Relaxed structures from a DFT study of these cases:
- H2 adsorbed on amorphous WO3 with 4.1 OH per nm² (a model of tungsten's native oxide), carrying the product of O-H* + Ru(dmpd)2 → O-Ru(dmpd)* + Hdmpd
- the reaction Ru(dmpd)* + H2 → RuH* + Hdmpd on amorphous WO3 with 4.1 OH per nm² (a model of tungsten's native oxide), carrying the product of O-H* + Ru(dmpd)2 → O-Ru(dmpd)* + Hdmpd
- the reaction Ru(dmpd)* + H2 → RuH(dmpd)* + H* (with that H on an atom that held the fragment) on amorphous WO3 with 4.1 OH per nm² (a model of tungsten's native oxide), carrying the product of O-H* + Ru(dmpd)2 → O-Ru(dmpd)* + Hdmpd

They can include metastable forms and reference structures, such as a clean host or a free molecule. Learned potentials proposed many of the starting structures, and made any amorphous part.

A slab (C7H16O75RuW24), relaxed in r2SCAN+rVV10 with the first 41 atoms held:
123
Lattice="13 0 0 -6.5 11.2583 0 0 0 30" pbc="T T F"
O 9.265 6.312 6
O 4.03 7.802 6.834
O 5.082 1.396 6.901
O 6.802 7.093 6.996
W 8.525 6.497 7.505
O 9.619 2.319 7.848
W 5.19 7.299 7.954
O -4.59 11.031 8.09
O 8.461 4.839 8.161
O -3.351 7.589 8.39
W 5.209 1.922 8.495
O -0.436 8.037 8.542
O 4.078 3.421 8.591
O 6.772 2.964 8.651
O 0 2.267 8.779
O 4.562 5.848 8.786
O 1.914 5.646 9.039
W 8.707 3.062 9.056
O 5.324 8.605 9.173
O 6.236 0.538 9.312
O -2.498 9.728 9.434
O 3.776 1.086 9.534
O 7.17 6.813 9.628
W -1.751 8.041 9.59
W 3.144 4.679 9.686
W -3.952 10.958 9.659
O -5.116 9.355 10.006
O -2.032 6.262 10.066
O 8.383 1.628 10.191
O 9.856 3.882 10.182
O 2.038 3.284 10.321
W 0.402 2.379 10.408
O 1.269 0.734 10.642
W 6.707 8.163 10.662
O -0.513 4.042 10.75
W 7.045 0.512 11.014
O 11.819 1.503 11.228
O 2.555 7.682 11.188
O 1.342 10.29 11.179
O 3.686 5.254 11.292
O -0.996 8.367 11.286
O 5.695 9.823 11.366
W -1.936 4.924 11.474
O 5.246 7.287 11.631
O 5.369 0.186 11.74
O -3.506 10.406 11.783
O 9.213 5.728 11.957
O 7.694 7.838 12.201
W 5.103 11.245 12.228
O -1.003 6.121 12.445
W 3.578 7.037 12.362
O 7.227 1.665 12.516
O 3.239 1.686 12.675
O 3.449 10.98 12.727
O 10.648 3.766 12.792
W 3.888 0.138 12.954
O 0.593 2.853 12.953
W -0.718 8.166 13.16
W 8.797 6.758 13.349
O -2.739 7.752 13.294
O 1.003 8.674 13.376
O 2.378 5.983 13.491
O 3.571 8.44 13.585
O 12.559 0.061 13.696
O -1.361 9.708 13.662
O 4.647 5.846 14.12
O 7.25 5.83 14.059
O 5.316 0.923 14.247
W 6.813 1.889 14.334
O 8.605 2.885 14.288
O 6.077 3.473 14.442
O 7.944 0.016 14.465
O 9.72 5.521 14.537
W 2.402 9.772 14.452
O -3.696 10.88 14.535
W 0.675 3.255 14.632
O 2.556 3.498 14.817
W 10.117 3.676 14.81
O -0.671 7.148 14.807
O 10.86 1.812 14.936
O -0.954 4.059 14.918
H -1.438 6.553 14.873
O 8.244 8.156 14.854
W 3.061 5.312 15.13
O 3.971 10.445 15.337
W 6.076 5.479 15.425
H 0.453 5.836 15.413
O 0.388 1.772 15.589
O 1.073 5.086 15.569
W -4.627 9.756 15.616
W 11.767 0.461 15.763
O 1.816 8.996 15.871
O 6.731 10.418 16.07
O 7.126 1.831 16.248
O 4.433 4.679 16.198
O 2.879 6.749 16.244
H 2.305 7.568 16.21
O 6.094 6.946 16.276
O 9.808 3.811 16.543
H 7.715 1.17 16.626
H 7.175 3.484 16.624
O 7.144 4.476 16.722
H -1.802 6.258 17.077
O -3.742 9.552 17.057
O 11.417 0.782 17.392
Ru 8.859 5.063 17.846
H -0.843 4.322 17.949
C -2.516 6.381 17.888
H -2.818 7.409 18.039
H 6.823 6.845 18.576
H 8.461 7.621 18.65
C 7.882 6.717 18.781
C -2.374 5.434 18.945
C -1.22 4.472 18.961
H -1.496 3.5 19.371
H -0.403 4.884 19.56
C 8.203 5.725 19.738
C 9.537 5.193 19.838
H 6.181 5.043 19.935
H 9.647 4.322 20.48
C 7.119 5.003 20.489
H 7.372 3.959 20.68
H 6.951 5.492 21.454

A slab (C7H18O75RuW24), relaxed in r2SCAN+rVV10 with the first 41 atoms held:
125
Lattice="13 0 0 -6.5 11.2583 0 0 0 30" pbc="T T F"
O 9.265 6.312 6
O 4.03 7.802 6.834
O 5.082 1.396 6.901
O 6.802 7.093 6.996
W 8.525 6.497 7.505
O 9.619 2.319 7.848
W 5.19 7.299 7.954
O -4.59 11.031 8.09
O 8.461 4.839 8.161
O -3.351 7.589 8.39
W 5.209 1.922 8.495
O -0.436 8.037 8.542
O 4.078 3.421 8.591
O 6.772 2.964 8.651
O 0 2.267 8.779
O 4.562 5.848 8.786
O 1.914 5.646 9.039
W 8.707 3.062 9.056
O 5.324 8.605 9.173
O 6.236 0.538 9.312
O -2.498 9.728 9.434
O 3.776 1.086 9.534
O 7.17 6.813 9.628
W -1.751 8.041 9.59
W 3.144 4.679 9.686
W -3.952 10.958 9.659
O -5.116 9.355 10.006
O -2.032 6.262 10.066
O 8.383 1.628 10.191
O 9.856 3.882 10.182
O 2.038 3.284 10.321
W 0.402 2.379 10.408
O 1.269 0.734 10.642
W 6.707 8.163 10.662
O -0.513 4.042 10.75
W 7.045 0.512 11.014
O 11.819 1.503 11.228
O 2.555 7.682 11.188
O 1.342 10.29 11.179
O 3.686 5.254 11.292
O -0.996 8.367 11.286
W -1.915 4.953 11.417
O 5.701 9.831 11.356
O 5.276 7.293 11.656
O 5.373 0.188 11.752
O -3.507 10.379 11.788
O 9.255 5.701 12.05
O 7.741 7.849 12.217
W 5.133 11.248 12.237
W 3.586 7.006 12.336
O -0.998 6.107 12.445
O 7.248 1.664 12.532
O 3.238 1.685 12.648
O 3.477 10.969 12.741
O 10.631 3.72 12.805
W 3.878 0.137 12.938
O 0.634 2.881 12.953
W -0.713 8.155 13.169
W 8.745 6.786 13.366
O -2.719 7.67 13.437
O 0.998 8.673 13.361
O 2.441 5.981 13.536
O 3.574 8.422 13.579
O 12.617 0.013 13.701
O -1.392 9.681 13.661
O 7.283 5.806 14.098
O 4.719 5.844 14.198
O 5.3 0.89 14.253
W 6.811 1.819 14.341
O 8.625 2.841 14.376
W 2.443 9.752 14.437
O 6.099 3.422 14.462
O -3.731 10.911 14.516
O 1.445 11.239 14.452
W 0.728 3.267 14.633
W 10.171 3.674 14.619
O 9.709 5.428 14.682
O 10.933 1.78 14.773
O 2.615 3.494 14.846
O -0.573 7.138 14.819
O -0.905 4.063 14.905
O 8.195 8.191 14.868
H -1.363 6.59 14.952
W 3.129 5.304 15.168
O 3.991 10.457 15.348
H 0.519 5.855 15.383
W 6.14 5.37 15.502
O 0.43 1.773 15.573
O 1.127 5.096 15.565
W -4.652 9.802 15.612
W 11.784 0.487 15.716
O 1.874 8.956 15.854
O 6.715 10.454 16.14
H 2.384 7.545 16.24
O 7.089 1.734 16.259
O 4.495 4.636 16.257
O 2.942 6.717 16.314
O 6.265 6.783 16.435
H 7.201 3.302 16.587
O 10.081 3.55 16.631
H 7.695 1.114 16.675
O 7.282 4.302 16.651
H -3.444 6.92 16.659
H 10.446 2.72 16.991
H -1.309 5.708 17.01
O -3.725 9.606 17.024
O 11.344 0.997 17.293
C -3.765 6.621 17.648
C -1.353 6.104 18.025
H -0.942 7.115 18.007
H 8.312 7.066 17.979
Ru 8.802 4.412 18.166
H 8.179 2.964 18.526
C -2.781 6.137 18.501
H -0.719 5.477 18.652
H 7.228 6.286 19.234
C 7.459 5.277 19.551
C -3.073 5.418 19.714
H 6.591 4.696 19.843
H -2.205 4.975 20.197
C 8.673 4.964 20.226
H 7.85 3.316 21.32
H 9.612 3.443 21.446
C 8.685 4.011 21.388
H 8.573 4.58 22.316

A slab (C7H18O75RuW24), relaxed in r2SCAN+rVV10 with the first 41 atoms held:
125
Lattice="13 0 0 -6.5 11.2583 0 0 0 30" pbc="T T F"
O 9.265 6.312 6
O 4.03 7.802 6.834
O 5.082 1.396 6.901
O 6.802 7.093 6.996
W 8.525 6.497 7.505
O 9.619 2.319 7.848
W 5.19 7.299 7.954
O -4.59 11.031 8.09
O 8.461 4.839 8.161
O -3.351 7.589 8.39
W 5.209 1.922 8.495
O -0.436 8.037 8.542
O 4.078 3.421 8.591
O 6.772 2.964 8.651
O 0 2.267 8.779
O 4.562 5.848 8.786
O 1.914 5.646 9.039
W 8.707 3.062 9.056
O 5.324 8.605 9.173
O 6.236 0.538 9.312
O -2.498 9.728 9.434
O 3.776 1.086 9.534
O 7.17 6.813 9.628
W -1.751 8.041 9.59
W 3.144 4.679 9.686
W -3.952 10.958 9.659
O -5.116 9.355 10.006
O -2.032 6.262 10.066
O 8.383 1.628 10.191
O 9.856 3.882 10.182
O 2.038 3.284 10.321
W 0.402 2.379 10.408
O 1.269 0.734 10.642
W 6.707 8.163 10.662
O -0.513 4.042 10.75
W 7.045 0.512 11.014
O 11.819 1.503 11.228
O 2.555 7.682 11.188
O 1.342 10.29 11.179
O 3.686 5.254 11.292
O -0.996 8.367 11.286
O 5.697 9.822 11.37
W -1.939 4.92 11.481
O 5.248 7.283 11.63
O 5.374 0.191 11.739
O -3.503 10.409 11.773
O 9.206 5.733 11.967
O 7.686 7.844 12.209
W 5.105 11.246 12.23
O -1.009 6.121 12.45
W 3.58 7.037 12.36
O 7.24 1.674 12.513
O 3.243 1.703 12.642
O 3.449 10.981 12.726
O 10.637 3.773 12.801
W 3.88 0.155 12.942
O 0.603 2.868 12.965
W -0.726 8.17 13.161
O -2.745 7.747 13.304
W 8.784 6.764 13.354
O 0.997 8.672 13.375
O 2.407 5.976 13.498
O 3.57 8.443 13.581
O 12.558 0.065 13.699
O -1.375 9.71 13.656
O 7.249 5.835 14.086
O 5.309 0.922 14.227
O 4.672 5.878 14.175
W 6.81 1.879 14.322
O 8.598 2.895 14.348
O 7.938 0.009 14.45
O 6.066 3.46 14.437
W 2.406 9.771 14.448
O -3.723 10.923 14.506
W 0.68 3.271 14.642
O 9.712 5.53 14.551
O 2.563 3.505 14.844
W 10.112 3.701 14.85
O -0.668 7.159 14.814
O 10.859 1.823 14.933
O -0.956 4.069 14.923
H -1.437 6.568 14.894
O 8.24 8.185 14.857
W 3.084 5.32 15.15
O 3.964 10.454 15.335
H 0.463 5.867 15.379
O 1.079 5.113 15.545
W 6.107 5.439 15.473
O 0.382 1.787 15.598
W -4.639 9.796 15.599
W 11.755 0.479 15.767
O 1.82 8.99 15.867
O 6.717 10.435 16.079
O 7.082 1.761 16.243
O 4.446 4.672 16.227
H 2.317 7.567 16.222
O 2.888 6.747 16.274
O 6.209 6.86 16.394
H 7.668 1.085 16.598
H 7.139 3.372 16.559
O 9.837 3.847 16.577
O 7.181 4.36 16.671
H -3.301 6.761 16.707
O -3.731 9.626 17.028
H -1.237 5.534 17.112
O 11.391 0.796 17.394
C -3.662 6.564 17.712
H 8.616 7.292 18.054
Ru 8.727 4.582 18.18
C -1.273 5.836 18.158
H -0.759 6.798 18.237
C -2.697 5.998 18.598
H 8.057 2.957 18.667
H -0.734 5.094 18.747
H 8.885 2.908 18.768
H 7.339 6.651 19.191
C 7.428 5.625 19.516
H 6.478 5.161 19.766
C -3.099 5.376 19.813
C 8.549 5.132 20.233
H -2.325 4.854 20.366
H 7.415 3.609 21.236
H 9.171 3.424 21.414
C 8.356 4.146 21.352
H 8.308 4.687 22.302

A slab (C7H18O75RuW24), relaxed in r2SCAN+rVV10 with the first 41 atoms held:
125
Lattice="13 0 0 -6.5 11.2583 0 0 0 30" pbc="T T F"
O 9.265 6.312 6
O 4.03 7.802 6.834
O 5.082 1.396 6.901
O 6.802 7.093 6.996
W 8.525 6.497 7.505
O 9.619 2.319 7.848
W 5.19 7.299 7.954
O -4.59 11.031 8.09
O 8.461 4.839 8.161
O -3.351 7.589 8.39
W 5.209 1.922 8.495
O -0.436 8.037 8.542
O 4.078 3.421 8.591
O 6.772 2.964 8.651
O 0 2.267 8.779
O 4.562 5.848 8.786
O 1.914 5.646 9.039
W 8.707 3.062 9.056
O 5.324 8.605 9.173
O 6.236 0.538 9.312
O -2.498 9.728 9.434
O 3.776 1.086 9.534
O 7.17 6.813 9.628
W -1.751 8.041 9.59
W 3.144 4.679 9.686
W -3.952 10.958 9.659
O -5.116 9.355 10.006
O -2.032 6.262 10.066
O 8.383 1.628 10.191
O 9.856 3.882 10.182
O 2.038 3.284 10.321
W 0.402 2.379 10.408
O 1.269 0.734 10.642
W 6.707 8.163 10.662
O -0.513 4.042 10.75
W 7.045 0.512 11.014
O 11.819 1.503 11.228
O 2.555 7.682 11.188
O 1.342 10.29 11.179
O 3.686 5.254 11.292
O -0.996 8.367 11.286
O 5.697 9.822 11.37
W -1.939 4.919 11.482
O 5.248 7.283 11.629
O 5.373 0.192 11.738
O -3.503 10.409 11.773
O 9.207 5.733 11.968
O 7.686 7.844 12.209
W 5.105 11.246 12.23
O -1.009 6.121 12.45
W 3.58 7.037 12.36
O 7.241 1.674 12.513
O 3.242 1.704 12.641
O 3.449 10.982 12.725
O 10.637 3.773 12.802
W 3.879 0.156 12.942
O 0.602 2.87 12.966
W -0.726 8.17 13.161
O -2.744 7.747 13.305
W 8.784 6.764 13.354
O 0.998 8.671 13.376
O 2.409 5.976 13.499
O 3.571 8.444 13.58
O 12.557 0.066 13.7
O -1.376 9.71 13.655
O 7.249 5.836 14.086
O 5.308 0.923 14.224
O 4.672 5.876 14.177
W 6.81 1.881 14.322
O 8.597 2.895 14.352
O 6.065 3.461 14.436
W 2.405 9.771 14.449
O 7.937 0.008 14.451
O -3.723 10.923 14.506
W 0.679 3.271 14.644
O 9.712 5.53 14.552
O 2.563 3.505 14.847
O -0.667 7.159 14.815
O 10.858 1.824 14.937
W 10.112 3.702 14.853
O -0.957 4.069 14.925
H -1.437 6.569 14.894
O 8.243 8.184 14.858
W 3.084 5.319 15.151
O 3.964 10.455 15.335
H 0.463 5.868 15.376
O 1.079 5.114 15.544
W 6.107 5.44 15.474
O 0.381 1.787 15.599
W -4.638 9.796 15.6
W 11.755 0.478 15.768
O 1.82 8.99 15.868
O 6.717 10.434 16.077
O 7.076 1.759 16.243
O 4.447 4.672 16.228
H 2.317 7.566 16.224
O 2.889 6.747 16.275
O 6.209 6.861 16.395
H 7.644 1.07 16.602
H 7.139 3.374 16.56
O 9.838 3.848 16.58
O 7.181 4.361 16.671
H -3.3 6.76 16.707
O -3.73 9.628 17.028
H -1.235 5.55 17.115
O 11.393 0.793 17.396
C -3.663 6.565 17.711
H 8.615 7.294 18.05
Ru 8.724 4.584 18.181
C -1.275 5.838 18.165
H -0.757 6.797 18.259
C -2.7 6.001 18.601
H 8.047 2.962 18.664
H -0.741 5.087 18.748
H 8.875 2.911 18.773
H 7.336 6.654 19.186
C 7.423 5.629 19.513
H 6.472 5.167 19.762
C -3.105 5.381 19.815
C 8.542 5.137 20.233
H -2.332 4.858 20.37
H 7.407 3.613 21.234
H 9.163 3.434 21.421
C 8.346 4.153 21.354
H 8.292 4.696 22.301

A slab (C7H16O75RuW24), relaxed in r2SCAN+rVV10 with the first 41 atoms held:
123
Lattice="13 0 0 -6.5 11.2583 0 0 0 30" pbc="T T F"
O 9.265 6.312 6
O 4.03 7.802 6.834
O 5.082 1.396 6.901
O 6.802 7.093 6.996
W 8.525 6.497 7.505
O 9.619 2.319 7.848
W 5.19 7.299 7.954
O -4.59 11.031 8.09
O 8.461 4.839 8.161
O -3.351 7.589 8.39
W 5.209 1.922 8.495
O -0.436 8.037 8.542
O 4.078 3.421 8.591
O 6.772 2.964 8.651
O 0 2.267 8.779
O 4.562 5.848 8.786
O 1.914 5.646 9.039
W 8.707 3.062 9.056
O 5.324 8.605 9.173
O 6.236 0.538 9.312
O -2.498 9.728 9.434
O 3.776 1.086 9.534
O 7.17 6.813 9.628
W -1.751 8.041 9.59
W 3.144 4.679 9.686
W -3.952 10.958 9.659
O -5.116 9.355 10.006
O -2.032 6.262 10.066
O 8.383 1.628 10.191
O 9.856 3.882 10.182
O 2.038 3.284 10.321
W 0.402 2.379 10.408
O 1.269 0.734 10.642
W 6.707 8.163 10.662
O -0.513 4.042 10.75
W 7.045 0.512 11.014
O 11.819 1.503 11.228
O 2.555 7.682 11.188
O 1.342 10.29 11.179
O 3.686 5.254 11.292
O -0.996 8.367 11.286
O 5.696 9.823 11.367
W -1.936 4.924 11.474
O 5.246 7.287 11.631
O 5.369 0.186 11.74
O -3.506 10.406 11.783
O 9.213 5.728 11.957
O 7.693 7.838 12.202
W 5.103 11.245 12.228
O -1.004 6.121 12.445
W 3.578 7.037 12.362
O 7.228 1.666 12.515
O 3.24 1.687 12.674
O 3.448 10.98 12.727
O 10.648 3.767 12.793
W 3.888 0.139 12.954
O 0.593 2.854 12.954
W -0.719 8.167 13.16
W 8.798 6.758 13.349
O -2.739 7.753 13.292
O 1.003 8.674 13.376
O 2.381 5.983 13.492
O 3.571 8.44 13.585
O 12.557 0.063 13.697
O -1.361 9.708 13.663
O 4.65 5.846 14.124
O 7.252 5.828 14.062
O 5.316 0.924 14.246
W 6.814 1.888 14.334
O 8.603 2.888 14.292
O 6.076 3.472 14.444
O 7.944 0.016 14.463
O 9.723 5.524 14.537
W 2.402 9.773 14.452
O -3.697 10.882 14.534
W 0.676 3.255 14.633
O 2.557 3.498 14.818
W 10.116 3.678 14.813
O -0.671 7.147 14.804
O 10.858 1.815 14.942
O -0.954 4.061 14.919
H -1.435 6.547 14.864
O 8.245 8.157 14.854
W 3.063 5.312 15.132
O 3.971 10.446 15.336
W 6.078 5.477 15.428
H 0.455 5.837 15.417
O 0.387 1.772 15.591
O 1.075 5.086 15.571
W -4.628 9.758 15.615
W 11.765 0.462 15.765
O 1.815 8.997 15.871
O 6.729 10.418 16.068
O 7.125 1.826 16.248
O 4.434 4.678 16.2
O 2.881 6.75 16.244
H 2.305 7.567 16.211
O 6.099 6.942 16.282
O 9.806 3.82 16.545
H 7.712 1.161 16.624
H 7.169 3.476 16.625
O 7.141 4.467 16.725
H -1.86 6.289 17.033
O -3.744 9.556 17.058
O 11.417 0.779 17.394
H -0.853 4.363 17.902
Ru 8.847 5.05 17.861
C -2.559 6.404 17.858
H -2.88 7.427 18.006
H 6.784 6.786 18.618
H 8.402 7.605 18.642
C 7.85 6.688 18.799
C -1.193 4.54 18.923
C -2.371 5.472 18.921
H -1.426 3.577 19.378
H -0.363 4.994 19.473
C 9.566 5.218 19.84
C 8.218 5.718 19.763
H 6.217 4.993 20.022
H 9.709 4.358 20.49
C 7.17 4.983 20.552
H 7.452 3.948 20.752
H 7.015 5.483 21.512

A slab (C7H18O75RuW24), relaxed in r2SCAN+rVV10 with the first 41 atoms held:
125
Lattice="13 0 0 -6.5 11.2583 0 0 0 30" pbc="T T F"
O 9.265 6.312 6
O 4.03 7.802 6.834
O 5.082 1.396 6.901
O 6.802 7.093 6.996
W 8.525 6.497 7.505
O 9.619 2.319 7.848
W 5.19 7.299 7.954
O -4.59 11.031 8.09
O 8.461 4.839 8.161
O -3.351 7.589 8.39
W 5.209 1.922 8.495
O -0.436 8.037 8.542
O 4.078 3.421 8.591
O 6.772 2.964 8.651
O 0 2.267 8.779
O 4.562 5.848 8.786
O 1.914 5.646 9.039
W 8.707 3.062 9.056
O 5.324 8.605 9.173
O 6.236 0.538 9.312
O -2.498 9.728 9.434
O 3.776 1.086 9.534
O 7.17 6.813 9.628
W -1.751 8.041 9.59
W 3.144 4.679 9.686
W -3.952 10.958 9.659
O -5.116 9.355 10.006
O -2.032 6.262 10.066
O 8.383 1.628 10.191
O 9.856 3.882 10.182
O 2.038 3.284 10.321
W 0.402 2.379 10.408
O 1.269 0.734 10.642
W 6.707 8.163 10.662
O -0.513 4.042 10.75
W 7.045 0.512 11.014
O 11.819 1.503 11.228
O 2.555 7.682 11.188
O 1.342 10.29 11.179
O 3.686 5.254 11.292
O -0.996 8.367 11.286
W -1.913 4.956 11.413
O 5.707 9.829 11.366
O 5.273 7.295 11.656
O 5.368 0.187 11.757
O -3.51 10.375 11.799
O 9.264 5.695 12.038
O 7.746 7.841 12.207
W 5.13 11.25 12.237
W 3.585 7.003 12.337
O -0.99 6.107 12.44
O 7.237 1.657 12.535
O 3.23 1.661 12.701
O 3.475 10.97 12.743
O 10.649 3.717 12.8
W 3.886 0.112 12.957
O 0.622 2.883 12.963
W -0.706 8.147 13.167
W 8.753 6.776 13.358
O -2.716 7.669 13.424
O 1.003 8.667 13.364
O 2.416 5.986 13.532
O 3.575 8.418 13.583
O 12.605 0.037 13.704
O -1.379 9.675 13.666
O 7.269 5.789 14.047
O 4.695 5.825 14.152
O 5.313 0.879 14.279
O 8.624 2.847 14.326
W 6.819 1.815 14.353
W 2.449 9.75 14.44
O 6.104 3.416 14.488
O 1.451 11.239 14.457
W 0.718 3.265 14.643
W 10.166 3.669 14.602
O -3.699 10.854 14.556
O 9.695 5.428 14.674
O 10.915 1.787 14.821
O -0.578 7.118 14.812
O 2.605 3.493 14.853
O -0.914 4.062 14.923
H -1.367 6.56 14.917
O 8.184 8.158 14.853
W 3.113 5.305 15.155
H 0.508 5.852 15.39
O 3.996 10.454 15.351
W 6.122 5.395 15.454
O 0.424 1.771 15.587
O 1.117 5.094 15.577
W -4.648 9.749 15.631
W 11.788 0.482 15.733
O 1.874 8.959 15.857
O 6.726 10.438 16.125
O 4.493 4.655 16.237
H 2.377 7.548 16.233
O 7.166 1.76 16.263
O 2.939 6.722 16.298
O 6.224 6.841 16.337
H 7.737 1.08 16.635
H 7.309 3.405 16.581
O 10.012 3.589 16.607
O 7.307 4.399 16.652
H 10.384 2.807 17.046
H -1.715 6.294 16.951
O -3.758 9.5 17.064
O 11.366 0.959 17.323
C -2.425 6.382 17.765
H -2.925 7.336 17.834
H -0.637 4.464 17.864
Ru 8.914 4.85 17.961
H 8.36 7.401 18.518
H 8.701 3.455 18.723
H 6.812 6.493 18.787
C -0.962 4.676 18.883
C -2.197 5.534 18.867
C 7.895 6.487 18.859
H -1.118 3.733 19.407
H -0.149 5.217 19.377
C 9.832 5.298 19.88
C 8.445 5.673 19.88
H 6.559 4.844 20.466
H 10.102 4.541 20.61
C 7.547 5.018 20.89
H 7.95 4.069 21.245
H 7.424 5.684 21.749

A slab (C7H18O75RuW24), relaxed in r2SCAN+rVV10 with the first 41 atoms held:
125
Lattice="13 0 0 -6.5 11.2583 0 0 0 30" pbc="T T F"
O 9.265 6.312 6
O 4.03 7.802 6.834
O 5.082 1.396 6.901
O 6.802 7.093 6.996
W 8.525 6.497 7.505
O 9.619 2.319 7.848
W 5.19 7.299 7.954
O -4.59 11.031 8.09
O 8.461 4.839 8.161
O -3.351 7.589 8.39
W 5.209 1.922 8.495
O -0.436 8.037 8.542
O 4.078 3.421 8.591
O 6.772 2.964 8.651
O 0 2.267 8.779
O 4.562 5.848 8.786
O 1.914 5.646 9.039
W 8.707 3.062 9.056
O 5.324 8.605 9.173
O 6.236 0.538 9.312
O -2.498 9.728 9.434
O 3.776 1.086 9.534
O 7.17 6.813 9.628
W -1.751 8.041 9.59
W 3.144 4.679 9.686
W -3.952 10.958 9.659
O -5.116 9.355 10.006
O -2.032 6.262 10.066
O 8.383 1.628 10.191
O 9.856 3.882 10.182
O 2.038 3.284 10.321
W 0.402 2.379 10.408
O 1.269 0.734 10.642
W 6.707 8.163 10.662
O -0.513 4.042 10.75
W 7.045 0.512 11.014
O 11.819 1.503 11.228
O 2.555 7.682 11.188
O 1.342 10.29 11.179
O 3.686 5.254 11.292
O -0.996 8.367 11.286
O 5.695 9.823 11.369
W -1.937 4.92 11.477
O 5.248 7.286 11.629
O 5.372 0.197 11.743
O -3.501 10.409 11.784
O 9.209 5.731 11.948
O 7.694 7.851 12.2
W 5.099 11.245 12.227
O -1.006 6.118 12.448
W 3.579 7.036 12.361
O 7.252 1.658 12.525
O 3.24 1.688 12.68
O 3.443 10.981 12.724
O 10.631 3.772 12.797
O 0.606 2.832 12.943
W 3.89 0.14 12.959
W -0.72 8.162 13.162
W 8.792 6.761 13.335
O -2.739 7.751 13.288
O 1.003 8.673 13.378
O 2.367 5.987 13.489
O 3.571 8.438 13.583
O 12.547 0.07 13.699
O -1.36 9.707 13.657
O 7.237 5.838 14.028
O 4.638 5.852 14.108
O 5.323 0.92 14.243
W 6.818 1.888 14.336
O 8.61 2.889 14.363
O 6.071 3.469 14.417
O 7.948 0.012 14.476
O 9.71 5.533 14.538
W 2.4 9.766 14.453
O -3.683 10.88 14.543
W 0.685 3.241 14.621
O 2.564 3.494 14.806
W 10.13 3.697 14.841
O -0.671 7.158 14.814
O 8.24 8.153 14.843
O -0.942 4.053 14.886
H -1.443 6.572 14.907
O 10.855 1.818 14.998
W 3.058 5.312 15.121
O 3.976 10.435 15.33
W 6.077 5.468 15.405
H 0.45 5.816 15.423
O 0.39 1.767 15.589
O 1.076 5.07 15.568
W -4.617 9.747 15.614
W 11.768 0.447 15.768
O 1.82 8.991 15.875
O 6.744 10.408 16.06
O 4.436 4.678 16.185
O 2.874 6.741 16.244
H 2.305 7.563 16.208
O 7.092 1.813 16.26
O 6.136 6.916 16.291
H 7.669 1.135 16.625
H 7.194 3.486 16.598
O 9.878 3.94 16.565
O 7.169 4.476 16.642
H 9.096 6.246 16.601
O -3.739 9.513 17.055
H -3.822 6.67 17.331
O 11.441 0.711 17.414
Ru 8.839 5.105 17.964
H -1.41 3.263 18.654
H 5.498 4.98 18.807
H -1.57 5.616 18.869
H 6.877 6.864 18.935
H 6.097 3.346 19.141
H 10.335 2.169 19.23
C -2.575 5.584 19.283
C 7.729 6.318 19.331
C 10.863 3.095 19.448
C 6.102 4.381 19.487
C 9.947 4.273 19.584
C 7.49 4.943 19.608
C 8.56 4.01 19.813
H 8.278 2.967 19.916
H -2.813 6.441 19.899
H 8.395 6.921 19.933
H -1.58 2.967 20.382
H 5.624 4.414 20.471
